DFT results

compound & case & theory & remark & reaction energy of the ligand's uptake [eV] \\
\hline
fluorinated (-111) surface of monoclinic ZrO2 with 18.0 F atoms per nm² & reaction Zr(NMe2)3* + F* + HNMe2(g) → Zr(NMe2)4* + HF(g) at a top Zr atom (originally bonded to 6 F; already out on the surface, 6.4 Å from its lattice site), after surface restructuring, in a cell of 1.33 nm² & r²SCAN+rVV10 & not checked against measurements; includes a rearrangement of the surface; the surface has many rebuilt forms, and lower ones may exist; the surface is metastable, as it has a lower form & 0.77 \\
β-ZrF4(100) with one added ZrF4 unit & reaction Zr* + F* + CF3COOH(g) → Zr(CF3COO)* + HF(g) at the added Zr atom (originally bonded to 6 F), 1.54 nm² cell & r²SCAN+rVV10 & not checked against measurements & -0.44 \\